At the PBE0 level, GaSbSSe3 (P1, No. 1) shows a lowest optical phonon frequency at Γ (imaginary shown as negative) of 46.11 1/cm.
According to PBEsol, LaPbO2Br (I4mm, No. 107) (-1% biaxial strain in the (001) plane) has a mean atomic volume of 21.2 A^3/atom.
At the PBEsol level, MgCuAgHfTe4 (I-4, No. 82) (remark: doubtful) shows a relative permittivity εr (electronic contribution, averaged over directions) of 9.355 and a n_avg (long-wavelength limit, mean over directions) of 3.059.
According to PET-OMAD-S (machine-learned potential), Al2PBi (I-42d, No. 122) has a K0 of 59 GPa.